DFT results

With r2SCANh, we obtain for thulium nickel borocarbide (#139) a T_Debye of 471 K. In the lab, TmNi2B2C (phase not stated) shows a Debye temperature of 320 K (1.5 to 400 K, calorimetric, specific heat).
With DFT-HSE06, we obtain for A15 vanadium-gallium a T_Debye of 475 K. When it is measured, the Debye temperature is 310 K (A15, calorimetric).